Calculated properties

According to PBEsol+D3(BJ)+SOC, trigonal GaIn3S2Se2 (space group P3m1) has an electron effective mass m* of 0.10 m_e.
According to DFT-LDA, tetragonal MgMnSe2 (space group P-4m2) has an electron effective mass m* of 1.89 m_e.
At the rev-vdW-DF2 level, monoclinic AsClF4Sn4 (space group Cm) shows an electron effective mass m* of 0.62 m_e.
At the r²SCAN+D3(BJ) level, trigonal S7SeSn2Zr2 (space group P3m1) (at 0.5 GPa) shows an electron effective mass m* of 0.63 m_e.
According to r²SCAN, Sr2PbTi3O9 (space group P4/mmm) (-0.5% biaxial strain in the (001) plane) (remark: doubtful: the result may have an error that comes from the set-up or the analysis) has an electron effective mass m* of 0.65 m_e.
According to PBE+D3(BJ), an atomically thin sheet of In6SSe5 (uniaxially strained by -1% along a shortest lattice vector) has an electron effective mass m* of 0.19 m_e.
At the GGA-PBE level, orthorhombic Cl2Li5PS4 (space group Amm2) (+1.5% strain along the [010] axis, no transverse cell relaxation) shows an electron effective mass m* of 1.26 m_e.
At the r²SCAN level, rhombohedral As3CdCsO6 (space group R3) shows an electron effective mass m* of 0.90 m_e.
According to r²SCAN+rVV10, rhombohedral LuO3Y (space group R32) has an electron effective mass m* of 0.46 m_e.
According to r²SCAN, monoclinic Cs2Se3Sn (space group C2/m) has an electron effective mass m* of 0.45 m_e.
At the GGA-PBEsol level, orthorhombic AsPSnZn (space group I212121) (remark: doubtful: the gap is so narrow that the bands may be inverted) shows an electron effective mass m* of 0.02 m_e.
According to r²SCAN, tetragonal AlBa2NbO6 (space group P4/mmm) (remark: doubtful) has an electron effective mass m* of 0.45 m_e.
At the PBEsol+D3 level, SrCaTe2 (space group P4/mmm) (remark: doubtful) shows an electron effective mass m* of 0.33 m_e.
At the RPBE level, rhombohedral CdGeMgO6Sn (space group R3) (uniaxial [1-100] strain of -2%) shows an electron effective mass m* of 0.24 m_e.
According to rev-vdW-DF2, orthorhombic H2O4Te (space group P212121) has an electron effective mass m* of 0.58 m_e.
At the GGA-PBEsol level, orthorhombic HfO2 (space group Pca21) shows an electron effective mass m* of 1.83 m_e.
At the r²SCAN level, tetragonal ordered Ge0.5Si2.5N4 (space group I-4) (under biaxial strain of +4.5% in the (100) plane, other dimensions fixed) shows an electron effective mass m* of 0.44 m_e.
According to GGA-PBEsol, tetragonal ordered Sn0.5Ge0.5O2 (space group I41md) (biaxially strained by -1.5% in the (001) plane) has an electron effective mass m* of 0.20 m_e.
At the r²SCAN level, β-K2CO3 (space group C2/c) (+0.5% uniaxial strain along [010]) shows an electron effective mass m* of 0.59 m_e.
According to r²SCAN, monoclinic ordered Ge0.5Si0.5O2 (space group C2) has an electron effective mass m* of 0.57 m_e.
According to GGA-PBEsol, calcite-type CO3Zn (under biaxial strain of +3% in the (10-10) plane, other dimensions fixed) has an electron effective mass m* of 0.66 m_e.
According to GGA-PBEsol, orthorhombic KLaO6Ti2 (space group Amm2) (uniaxial [100] strain of +2%) (remark: doubtful) has an electron effective mass m* of 0.61 m_e.
At the GGA-PBEsol level, Mg3Zr2O7 (space group Cmc21) (remark: doubtful) shows an electron effective mass m* of 2.77 m_e.
According to GGA-PBE, Mg2AsBr (space group R-3m) has an electron effective mass m* of 0.28 m_e.
At the r²SCAN level, tetragonal AlBa2O6Ta (space group P4/mmm) ([100]–[001] shear strain: +3.6%) (remark: doubtful) shows an electron effective mass m* of 0.44 m_e.
According to DFT-LDA, ferroelectric orthorhombic O2Zr (remark: doubtful) has an electron effective mass m* of 1.81 m_e.
According to GGA-PBE, B-Nb2O5 (space group C2/c) (-1.6% uniaxial strain along [010]) has an electron effective mass m* of 1.17 m_e. Experiment gives Nb2O5 (α) an electron mass of 4 m_e (oxygen-deficient, n-type, Seebeck effect).
According to DFT-LDA, Rb2MnF4 (space group I4/mmm) has an electron effective mass m* of 0.46 m_e.
According to GGA-PBEsol, cubic ClFNa6O8Se2 (space group Fm-3m) (at the lattice parameters of Na6S2O8FCl) has an electron effective mass m* of 0.54 m_e.
At the GGA-PBEsol level, monoclinic Al2N4ZnZr (space group Pm) (at 3 GPa) shows an electron effective mass m* of 0.36 m_e.
According to GGA-PBEsol, wurtzite ILi (biaxially strained by -1.5% in the (0001) plane) has an electron effective mass m* of 0.33 m_e.
According to revPBE, trigonal BInN2 (space group P3m1) has an electron effective mass m* of 0.16 m_e.